DFT results

According to HSE06+D3(BJ), Sb2Se2Te in R3m (remark: doubtful) has a calculated widest band gap in the vicinity of the Fermi level of 0.640 eV and a calculated occupied-unoccupied gap of 0.640 eV.